Calculated properties

Crystal  Space group  System  Method  Calculated maximum bandgap in the neighbourhood of the Fermi energy [eV]  Calculated energy of the lowest unoccupied state relative to the highest occupied state [eV]
As₄Ga₃In₅P₄  R3m  Sb substituting for P (site 3 of 4), substituted fraction x = 1/12  HISS  1.070  1.070